Calculated properties

With r2SCAN, we obtain for a (201) slab of monoclinic HgLa3O2 [C2/m] a vacuum work function of 2.9 eV.
With r2SCAN, we obtain for the (11-20) surface of Fe7GaAl4 [P-3m1] a vacuum work function of 4.6 eV.
With r2SCAN, we obtain for the (001) surface of Sc4GeTe3 [C2/m] a vacuum work function of 3.9 eV.
With r2SCAN, we obtain for the (0001) surface of V2SnC MAX phase [P63/mmc] a vacuum work function of 4.8 eV.
With r2SCAN, we obtain for a (102) slab of tetragonal Pd2LaSb2 [P4/nmm] a vacuum work function of 4.0 eV.
With r2SCAN, we obtain for a (111) slab of tetragonal NbZrN [P4/nmm] a vacuum work function of 3.0 eV.
With r2SCAN, we obtain for the (011) surface of Ca3Cu4Si4 [Immm] a vacuum work function of 2.8 eV.
With r2SCAN+rVV10, we obtain for the (111) surface of GdNiSi3 [Cmmm] a vacuum work function of 3.9 eV.
With r2SCAN, we obtain for a (10-10) slab of hexagonal InNbHfC [P63mc] a vacuum work function of 4.0 eV.
With r2SCAN+rVV10, we obtain for a (112) slab of orthorhombic Cd2PdLa [Cmcm] a vacuum work function of 3.7 eV.
With r2SCAN, we obtain for a (20-1) slab of monoclinic Ni8ScP2 [C2/m] (spin polarisation off) a vacuum work function of 5.0 eV.
Calculations on a (21-1) slab of monoclinic Ti5N2 [C2/c] with r2SCAN yield a vacuum work function of 3.2 eV.
Calculations on a (110) slab of orthorhombic Pt4Na2Sb3 [Cmce] with r2SCAN yield a vacuum work function of 4.2 eV.
With r2SCAN+rVV10, we obtain for the (131) surface of Pr3SnTe2 [C2/c] a vacuum work function of 3.3 eV.
Calculations on the (113) surface of YCuSb2 [P4/nmm] with PBEsol yield a vacuum work function of 4.2 eV.
With r2SCAN+rVV10, we obtain for the (013) surface of TaRu2 [Pnma] a vacuum work function of 4.8 eV.
Calculations on a (001) slab of orthorhombic Er4KGe4 [Pnma] with r2SCAN yield a vacuum work function of 2.4 eV.
With r2SCAN, we obtain for the (0001) surface of TaCrB4 [P6/mmm] a vacuum work function of 4.0 eV.
Calculations on a (02-21) slab of trigonal In3Ni2 [P-3m1] (spin polarisation off) with r2SCAN yield a vacuum work function of 4.3 eV.
With r2SCAN, we obtain for the (110) surface of LaPtGe [I41md] a vacuum work function of 3.6 eV.
With r2SCAN, we obtain for a (210) slab of tetragonal MnMo2B2 [P4/mbm] a vacuum work function of 4.6 eV.
With PBEsol, we obtain for a (110) slab of orthorhombic AuSi [Cmcm] a vacuum work function of 4.4 eV.
With r2SCAN+rVV10, we obtain for the (001) surface of PaSb2 [P4/nmm] a vacuum work function of 4.6 eV.
With r2SCAN, we obtain for a (100) slab of C15 Zn2Zr a vacuum work function of 3.6 eV.
With r2SCAN, we obtain for a (112) slab of orthorhombic LaGeH [Pnma] a vacuum work function of 3.2 eV.
With r2SCAN, we obtain for a (130) slab of orthorhombic In4NiLa [Cmcm] (spin polarisation off) a vacuum work function of 4.1 eV.
With r2SCAN, we obtain for a (10-12) slab of trigonal TiHf2C3 [P-3m1] a vacuum work function of 4.3 eV.
With r2SCAN, we obtain for the (10-11) surface of Mn5Ga3 [P63/mcm] a vacuum work function of 4.5 eV.
Calculations on a (103) slab of tetragonal BeP2 [I41/amd] with r2SCAN+rVV10 yield a vacuum work function of 5.2 eV.
Calculations on the (201) surface of MnIrSi [Pnma] with r2SCAN yield a vacuum work function of 4.5 eV.
Calculations on a (221) slab of cubic TcTa [Pm-3m] with r2SCAN yield a vacuum work function of 4.1 eV.
With r2SCAN, we obtain for the (10-10) surface of CsMo6Se7 [R-3] a vacuum work function of 4.6 eV.